* clean Ru(0001), reaction Mn(EtCp)2 → Mn(EtCp)* + EtCp* (Mn(EtCp)2 = bis(ethylcyclopentadienyl)manganese), in-plane cell area 1.01 nm², pressure of the gas 10 Pa: transition-state theory on rev-vdW-DF2//r²SCAN+rVV10 (remark: this method missed its lab check on sticking probabilities; crowded by its periodic images; from a constrained structure, not a true saddle; the adsorbed molecule has a nearly broken bond; with estimated vibrations) decadic logarithm of the rate coefficient in s⁻¹ for reaction out of the adsorbed state at 250 °C 7.8
* non-crystalline HfO₂ with 6.7 surface OH groups per square nanometer, reaction [C6H4FN]H* + Hf(NMe2)4 → [C6H4FN]Hf(NMe2)3* + HNMe2 (Hf(NMe2)4 = tetrakis(dimethylamido)hafnium) at a full inhibitor layer of FC6H4NH2 (bound by FC6H4NH2 + OH* → C6H5NF* + H2O; 3.3 per nm²), in-plane cell area 1.19 nm², pressure of the gas 10 Pa: transition-state theory on optB88-vdW//r²SCAN+rVV10 (remark: not checked against measurements; an unconfirmed saddle; one patch of a glass that a learned potential made; other bonds change too; with estimated vibrations) decadic logarithm of the rate coefficient in s⁻¹ for reaction out of the adsorbed state at 250 °C 1.8
* Si₀.₅Ge₀.₅(100) whose mixed Si-Ge dimers bear OH on Si and H on Ge, on alternating sides of the row, reaction Ge-H* + MoCl5 → Ge-MoCl4* + HCl at a full inhibitor layer of (dimethylamino)trimethylsilane (bound by SiMe3(NMe2) + H* → SiC3H9* + C2H7N; 3.3 per nm²), in-plane cell area 1.22 nm², pressure of the gas 10 Pa: transition-state theory on HSE06-D3(BJ)//r²SCAN+rVV10 (remark: not checked against measurements; an electron may have moved between the precursor and the surface; from a constrained structure, not a true saddle; its electronic state is in doubt; one random arrangement of the alloy; with estimated vibrations) decadic logarithm of the rate coefficient in s⁻¹ for reaction out of the adsorbed state at 400 °C -14.8
* clean Cu(111), reaction [C5H9O2]* + HfCl4 → Cl* + [C5H9O2]HfCl3* at a full inhibitor layer of pivalic acid (bound by tBuCOOH → C5H9O2* + ½ H2; 3.4 per nm²), in-plane cell area 1.48 nm², pressure of the gas 10 Pa: transition-state theory on rev-vdW-DF2//r²SCAN+rVV10 (remark: not checked against measurements; from a constrained structure, not a true saddle; the top may be a constrained point on the way into the layer; with estimated vibrations) decadic logarithm of the rate coefficient in s⁻¹ for reaction out of the adsorbed state at 250 °C 4.9, log₁₀ of the forward reaction rate per surface site (s⁻¹) at 250 °C, back reaction ignored -5.7
* disordered RuO₂ adlayer on Ru(0001) with surface OH coverage of 3.8 per nm² (model of native RuOx on Ru), reaction O-[C3H9Si]* + Ru(EtCp)2 → O-Ru(EtCp)* + [C3H9Si]EtCp (Ru(EtCp)2 = bis(ethylcyclopentadienyl)ruthenium) at a full inhibitor layer of (dimethylamino)trimethylsilane (bound by SiMe3(NMe2) + H* → SiC3H9* + C2H7N; 2.5 per nm²), in-plane cell area 1.57 nm², pressure of the gas 10 Pa: transition-state theory on rev-vdW-DF2//r²SCAN+rVV10 (remark: not checked against measurements; from a constrained structure, not a true saddle; its electronic state is in doubt; one patch of a glass that a learned potential made; with estimated vibrations) decadic logarithm of the rate coefficient in s⁻¹ for reaction out of the adsorbed state at 250 °C -28.8
* amorphous SiO2 with 4.1 OH per nm², reaction O-[C5H10F3Si]* + MoCl5 → O-MoCl4* + [C5H10F3Si]Cl at a full inhibitor layer of (dimethylamino)dimethyl(3,3,3-trifluoropropyl)silane (bound by SiMe2(C2H4CF3)(NMe2) + H* → SiC5H10F3* + C2H7N; 2.1 per nm²), less one molecule per cell,, 1.45 nm² cell, gas at 10 Pa: transition-state theory on rev-vdW-DF2//r²SCAN+rVV10 (remark: not checked against measurements; one patch of a glass that a learned potential made; the slab has a lower form; with estimated vibrations) decadic logarithm of the rate coefficient in s⁻¹ for reaction out of the adsorbed state at 400 °C -3.7
* GaN(0001) surface terminated by OH on three quarters of the top Ga and by H₂O on the remaining quarter, reaction MoF6 → MoF5* + F*, in-plane cell area 1.05 nm², pressure of the gas 10 Pa: transition-state theory on rev-vdW-DF2//r²SCAN+rVV10 (remark: this method missed its lab check on sticking probabilities; includes a surface proton's move; other bonds change too; the polar slab has an unscreened field; the saddle may be that of another motion; the slab has a lower form; with estimated vibrations) decadic logarithm of the rate coefficient in s⁻¹ for reaction out of the adsorbed state at 250 °C 1.7
* amorphous WO3 with 4.1 OH per nm² (a model of tungsten's native oxide), carrying the product of O-H* + Mo(NtBu)2(NMe2)2 → O-Mo(NtBu)2(NMe2)* + HNMe2, reaction Mo(NtBu)2(NMe2)* + H2 → MoH(NtBu)(NHtBu)(NMe2)*, in-plane cell area 1.46 nm², pressure of the gas 10 Pa: transition-state theory on optB88-vdW//r²SCAN+rVV10 (remark: not checked against measurements; one patch of a glass that a learned potential made; the precursor's own reaction is doubtful; with estimated vibrations) decadic logarithm of the rate coefficient in s⁻¹ for reaction out of the adsorbed state at 250 °C -5.2
* bare TiN(100), reaction MoO2Cl2 → MoO2Cl* + Cl* at a full inhibitor layer of CF3C2H4SH (bound by CF3C2H4SH → C3H4SF3* + ½ H2; 5.6 per nm²), 1.78 nm² cell, gas at 10 Pa: transition-state theory on rev-vdW-DF2//r²SCAN+rVV10 (remark: not checked against measurements; from a constrained structure, not a true saddle; its electronic state is in doubt; the top may be a constrained point on the way into the layer; with estimated vibrations) decadic logarithm of the rate coefficient in s⁻¹ for reaction out of the adsorbed state at 400 °C -17.5
* bare W(110), reaction WOCl4 → WOCl3* + Cl* at a full inhibitor layer of aniline (bound by aniline → C6H6N* + ½ H2; 2.7 per nm²), less one molecule per cell,, 1.48 nm² cell, gas at 10 Pa: transition-state theory on optB88-vdW//r²SCAN+rVV10 (remark: not checked against measurements; an unconfirmed saddle; with estimated vibrations) decadic logarithm of the rate coefficient in s⁻¹ for reaction out of the adsorbed state at 400 °C 12.6
* Mo native oxide, modeled as a-MoO₃ with 4.1 OH/nm², reaction Ru(tmm)(CO)3 → Ru(tmm)(CO)2* + CO (Ru(tmm)(CO)3 = tricarbonyl(trimethylenemethane)ruthenium) at a full inhibitor layer of butanethiol (bound by BuSH + OH* → C4H9S* + H2O; 4.1 per nm²), less one molecule per cell,, in-plane cell area 1.46 nm², pressure of the gas 10 Pa: transition-state theory on rev-vdW-DF2//r²SCAN+rVV10 (remark: not checked against measurements; from a constrained structure, not a true saddle; one patch of a glass that a learned potential made; with estimated vibrations) decadic logarithm of the rate coefficient in s⁻¹ for reaction out of the adsorbed state at 250 °C -7.7
* non-crystalline Al₂O₃ with 7.2 surface OH groups per square nanometer, reaction [C6H5O3P]H* + MoCl5 → [C6H5O3P]MoCl4* + HCl at a full inhibitor layer of phenylphosphonic acid (bound by PhPO3H2 + OH* → PC6H6O3* + H2O; 3.6 per nm²), less one molecule per cell,, in-plane cell area 1.11 nm², pressure of the gas 10 Pa: transition-state theory on HSE06-D3(BJ)//r²SCAN+rVV10 (remark: not checked against measurements; an unconfirmed saddle; one patch of a glass that a learned potential made; the reference layer relaxed to a lower form; the slab has a lower form; with estimated vibrations) decadic logarithm of the rate coefficient in s⁻¹ for reaction out of the adsorbed state at 400 °C -3.6
* amorphous Si₂N₂O (1.7 NH₂/nm², 3.4 OH/nm², 3.4 NH/nm²), reaction O-[C3H9Si]* + Hf(NMe2)4 → O-Hf(NMe2)3* + [C3H9Si]NMe2 (Hf(NMe2)4 = tetrakis(dimethylamido)hafnium) at a full inhibitor layer of (dimethylamino)trimethylsilane (bound by SiMe3(NMe2) + H* → SiC3H9* + C2H7N; 2.5 per nm²), in-plane cell area 1.18 nm², pressure of the gas 10 Pa: transition-state theory on optB88-vdW//r²SCAN+rVV10 (remark: not checked against measurements; an unconfirmed saddle; its edge-sharing tetrahedra may be unusually reactive; one patch of a glass that a learned potential made; the slab has a lower form; with estimated vibrations) decadic logarithm of the rate coefficient in s⁻¹ for reaction out of the adsorbed state at 250 °C -20.1
* clean Co(0001), reaction [C4H7O]* + Ru(tmm)(CO)3 → [C4H7O]Ru(tmm)(CO)2* + CO (Ru(tmm)(CO)3 = tricarbonyl(trimethylenemethane)ruthenium) at a full inhibitor layer of butanal (bound by butanal → C4H7O* + ½ H2; 6.1 per nm²), less one molecule per cell,, in-plane cell area 1.47 nm², pressure of the gas 10 Pa: transition-state theory on optB88-vdW//r²SCAN+rVV10 (remark: not checked against measurements; a structure isn't fully relaxed; from a constrained structure, not a true saddle; the reference layer relaxed to a lower form; with estimated vibrations) decadic logarithm of the rate coefficient in s⁻¹ for reaction out of the adsorbed state at 250 °C -23.6
* H-passivated 4H-SiC(0001) with one H atom per top-layer Si, reaction Si-H* + Mo(PhEt)2 → Si-Mo(PhEt)(PhEt·H)* (Mo(PhEt)2 = bis(ethylbenzene)molybdenum), in-plane cell area 0.98 nm², pressure of the gas 10 Pa: transition-state theory on optB88-vdW//r²SCAN+rVV10 (remark: r2SCAN+rVV10 missed its lab check on sticking probabilities; a higher saddle may lie on the way; a lower path may exist; crowded by its periodic images; on the hexagonally stacked one of this polytype's two terraces; other bonds change too; with estimated vibrations) decadic logarithm of the rate coefficient in s⁻¹ for reaction out of the adsorbed state at 250 °C -16.1
* hydroxylated hexagonal La2O3(0001), with 10.0 OH per nm², reaction O-H* + Ru(EtCp)2 → O-Ru(EtCp)* + EtCpH (Ru(EtCp)2 = bis(ethylcyclopentadienyl)ruthenium) at a full inhibitor layer of butanethiol (bound by BuSH + OH* → C4H9S* + H2O; 5.8 per nm²), 1.20 nm² cell, gas at 10 Pa: transition-state theory on rev-vdW-DF2//r²SCAN+rVV10 (remark: not checked against measurements; crowded by its periodic images; from a constrained structure, not a true saddle; the slab has a lower form; the surface has many forms, and lower ones may exist; with estimated vibrations) decadic logarithm of the rate coefficient in s⁻¹ for reaction out of the adsorbed state at 250 °C -108.9
* (2×1)-reconstructed Si(100) with each dimer capped by one NH₂ and one H (NH₂ groups all on the same side of the row), reaction Si-H* + HfCl4 → Si-HfCl3* + HCl, in-plane cell area 1.18 nm², pressure of the gas 10 Pa: transition-state theory on rev-vdW-DF2//r²SCAN+rVV10 (remark: this method missed its lab check on sticking probabilities; with estimated vibrations) decadic logarithm of the rate coefficient in s⁻¹ for reaction out of the adsorbed state at 250 °C -4.7
* non-crystalline InGaZnO₄ with 6.9 surface OH groups per square nanometer, reaction Ru(tmm)(CO)3 → Ru(tmm)(CO)2* + CO (Ru(tmm)(CO)3 = tricarbonyl(trimethylenemethane)ruthenium) at a full inhibitor layer of aniline (bound by aniline + OH* → C6H6N* + H2O; 4.3 per nm²), less one molecule per cell,, in-plane cell area 1.16 nm², pressure of the gas 10 Pa: transition-state theory on HSE06-D3(BJ)//r²SCAN+rVV10 (remark: not checked against measurements; a higher saddle may lie on the way; one patch of a glass that a learned potential made; the slab has a lower form; with estimated vibrations) decadic logarithm of the rate coefficient in s⁻¹ for reaction out of the adsorbed state at 250 °C -18.2
* a-Si₃N₄ surface bearing 4.3 NH₂ groups and 4.3 NH groups per nm², reaction N-H* + Hf(NMe2)4 → N-Hf(NMe2)3* + HNMe2 (Hf(NMe2)4 = tetrakis(dimethylamido)hafnium) at a full inhibitor layer of octylphosphonic acid (bound by OctPO3H2 + NH2* → PC8H18O3* + NH3; 4.3 per nm²), in-plane cell area 1.16 nm², pressure of the gas 10 Pa: transition-state theory on HSE06-D3(BJ)//r²SCAN+rVV10 (remark: not checked against measurements; from a constrained structure, not a true saddle; its edge-sharing tetrahedra may be unusually reactive; one patch of a glass that a learned potential made; other bonds change too; the slab has a lower form; with estimated vibrations) decadic logarithm of the rate coefficient in s⁻¹ for reaction out of the adsorbed state at 250 °C -113.9
* clean NiAl(110), reaction Ru(EtCp)2 → Ru(EtCp)* + EtCp* (Ru(EtCp)2 = bis(ethylcyclopentadienyl)ruthenium), in-plane cell area 0.92 nm², pressure of the gas 10 Pa: transition-state theory on rev-vdW-DF2//r²SCAN+rVV10 (remark: this method missed its lab check on sticking probabilities; a lower path may exist; crowded by its periodic images; with estimated vibrations) decadic logarithm of the rate coefficient in s⁻¹ for reaction out of the adsorbed state at 250 °C -4.9
* wurtzite CoO(0001) with 5.7 bridging OH per nm² (a model of cobalt's native oxide), reaction HfCl4 → HfCl3* + Cl* at a full inhibitor layer of 3-hexyne (bound by hexyne + H* → C6H11*; 2.8 per nm²), 1.40 nm² cell, gas at 10 Pa: transition-state theory on optB88-vdW//r²SCAN+rVV10 (remark: not checked against measurements; from a constrained structure, not a true saddle; the top may be a constrained point on the way into the layer; the top of the way in, as none of the reaction's own was located; this method nearly closes the oxide's gap; with estimated vibrations) decadic logarithm of the rate coefficient in s⁻¹ for reaction out of the adsorbed state at 250 °C 6.3
* hydroxylated wurtzite ZnO(0001) (5.6 bridging OH/nm²), reaction [C6H5N]H* + Hf(NMe2)4 → [C6H5N]Hf(NMe2)3* + HNMe2 (Hf(NMe2)4 = tetrakis(dimethylamido)hafnium) at a full inhibitor layer of aniline (bound by aniline + OH* → C6H6N* + H2O; 4.9 per nm²), in-plane cell area 1.44 nm², pressure of the gas 10 Pa: transition-state theory on optB88-vdW//r²SCAN+rVV10 (remark: not checked against measurements; from a constrained structure, not a true saddle; the polar slab has an unscreened field; with estimated vibrations) decadic logarithm of the rate coefficient in s⁻¹ for reaction out of the adsorbed state at 250 °C -66.6
* Mo(110)-(2×1)-O (0.5 ML, threefold hollow sites), reaction HfCp(NMe2)3 → Hf(NMe2)3* + C5H5* (HfCp(NMe2)3 = (cyclopentadienyl)tris(dimethylamido)hafnium), in-plane cell area 1.12 nm², pressure of the gas 10 Pa: transition-state theory on optB88-vdW//r²SCAN+rVV10 (remark: r2SCAN+rVV10 missed its lab check on sticking probabilities; a higher saddle may lie on the way; crowded by its periodic images; the saddle may be that of another motion; with estimated vibrations) decadic logarithm of the rate coefficient in s⁻¹ for reaction out of the adsorbed state at 250 °C 4.6